[phonons alone in r2SCAN, at 300 K] Ge₄Ni₄Sc₃ (Immm, orthorhombic): electron mean free path λ at 300 K (r2SCAN, with any SOC correction) = 5.9 nm, electron-phonon resistivity ρe-ph at T = 300 K = 44.69 μΩ cm
[the Boltzmann equation for a metal (on r2SCAN's electron-phonon coupling, with PBEsol's spin-orbit correction)] BiTh3Te2 (P4/mmm): electron mean free path λ at 300 K (r2SCAN, with any SOC correction) = 9.8 nm, r2SCAN electron-phonon resistivity at 300 K, SOC-corrected where applicable = 27.35 μΩ cm, ρ(300 K) for 8 nm × 8 nm wire (r2SCAN, SOC-corrected where applicable) = 37.4 μΩ cm, electron Drude lifetime τD at T = 300 K from r2SCAN, with spin–orbit correction if any = 14.3 fs, resistivity along the most resistive direction divided by that along the least resistive (r²SCAN, any spin-orbit correction included) = 1.31, phonon-limited resistivity at 300 K along the most conductive direction (r2SCAN, with any spin-orbit correction) = 25.17 μΩ cm
[the Boltzmann equation for a metal (on r2SCAN's electron-phonon coupling, with PBEsol's spin-orbit correction)] Pd₅SbSc (P4/mmm, tetragonal): electron mean free path λ at 300 K (r2SCAN, with any SOC correction) = 24.2 nm, electron-phonon resistivity ρe-ph at T = 300 K = 16.49 μΩ cm, ρ(300 K) for 8 nm × 8 nm wire (r2SCAN, SOC-corrected where applicable) = 42.2 μΩ cm, electron Drude lifetime τD at T = 300 K from r2SCAN, with spin–orbit correction if any = 30.7 fs, resistivity along the most resistive direction divided by that along the least resistive (r²SCAN, any spin-orbit correction included) = 1.60, phonon-limited resistivity at 300 K along the most conductive direction (r2SCAN, with any spin-orbit correction) = 12.37 μΩ cm
[phonons alone in r2SCAN, at 300 K] NbGe2 (P6222): electron mean free path λ at 300 K (r2SCAN, with any SOC correction) = 4.0 nm, r2SCAN electron-phonon resistivity at 300 K, SOC-corrected where applicable = 57.15 μΩ cm
[the Boltzmann equation for a metal (on r2SCAN's electron-phonon coupling, with PBEsol's spin-orbit correction)] VW (Cmmm, orthorhombic): electron mean free path λ at 300 K (r2SCAN, with any SOC correction) = 7.6 nm, r2SCAN electron-phonon resistivity at 300 K, SOC-corrected where applicable = 9.57 μΩ cm, ρ(300 K) for 8 nm × 8 nm wire (r2SCAN, SOC-corrected where applicable) = 15.5 μΩ cm, Drude transport lifetime τtr at T = 300 K = 10.6 fs, resistivity along the most resistive direction divided by that along the least resistive (r²SCAN, any spin-orbit correction included) = 1.08, phonon-limited resistivity at 300 K along the most conductive direction (r2SCAN, with any spin-orbit correction) = 9.25 μΩ cm
[phonons alone in r2SCAN, at 300 K] ZrCu2Cd (Fm-3m): electron mean free path λ at 300 K (r2SCAN, with any SOC correction) = 10.0 nm, r2SCAN electron-phonon resistivity at 300 K, SOC-corrected where applicable = 16.56 μΩ cm
[the Boltzmann equation for a metal (on r2SCAN's electron-phonon coupling, with PBEsol's spin-orbit correction)] HfZrCN (R3m): electron mean free path λ at 300 K (r2SCAN, with any SOC correction) = 9.1 nm, electron-phonon resistivity ρe-ph at T = 300 K = 12.04 μΩ cm, ρ(300 K) for 8 nm × 8 nm wire (r2SCAN, SOC-corrected where applicable) = 25.9 μΩ cm, electron Drude lifetime τD at T = 300 K from r2SCAN, with spin–orbit correction if any = 9.1 fs, resistivity along the most resistive direction divided by that along the least resistive (r²SCAN, any spin-orbit correction included) = 1.07, phonon-limited resistivity at 300 K along the most conductive direction (r2SCAN, with any spin-orbit correction) = 11.78 μΩ cm
[phonons alone in r2SCAN, at 300 K] C₃GaTi₄ MAX phase: electron mean free path λ at 300 K (r2SCAN, with any SOC correction) = 13.4 nm, electron-phonon resistivity ρe-ph at T = 300 K = 19.20 μΩ cm
[phonons alone in r2SCAN, at 300 K] In₃S₂Se₂ (C2/m, monoclinic): electron mean free path λ at 300 K (r2SCAN, with any SOC correction) = 4.3 nm, electron-phonon resistivity ρe-ph at T = 300 K = 83.66 μΩ cm
[the Boltzmann equation for a metal (on r2SCAN's electron-phonon coupling, with PBEsol's spin-orbit correction)] Be₂Ta₃ (P4/mbm, tetragonal): electron mean free path λ at 300 K (r2SCAN, with any SOC correction) = 3.1 nm, electron-phonon resistivity ρe-ph at T = 300 K = 33.47 μΩ cm, ρ(300 K) for 8 nm × 8 nm wire (r2SCAN, SOC-corrected where applicable) = 28.8 μΩ cm, electron Drude lifetime τD at T = 300 K from r2SCAN, with spin–orbit correction if any = 7.0 fs, resistivity along the most resistive direction divided by that along the least resistive (r²SCAN, any spin-orbit correction included) = 1.89, phonon-limited resistivity at 300 K along the most conductive direction (r2SCAN, with any spin-orbit correction) = 22.94 μΩ cm
[the Boltzmann equation for a metal (on r2SCAN's electron-phonon coupling, with PBEsol's spin-orbit correction)] B2 HgMg: electron mean free path λ at 300 K (r2SCAN, with any SOC correction) = 9.3 nm, r2SCAN electron-phonon resistivity at 300 K, SOC-corrected where applicable = 9.94 μΩ cm, ρ(300 K) for 8 nm × 8 nm wire (r2SCAN, SOC-corrected where applicable) = 17.0 μΩ cm, electron Drude lifetime τD at T = 300 K from r2SCAN, with spin–orbit correction if any = 6.2 fs, resistivity along the most resistive direction divided by that along the least resistive (r²SCAN, any spin-orbit correction included) = 1.00, phonon-limited resistivity at 300 K along the most conductive direction (r2SCAN, with any spin-orbit correction) = 9.94 μΩ cm
[phonons alone in r2SCAN, at 300 K] CaNi₂Si₂ (I4/mmm, tetragonal): electron mean free path λ at 300 K (r2SCAN, with any SOC correction) = 7.9 nm, electron-phonon resistivity ρe-ph at T = 300 K = 13.15 μΩ cm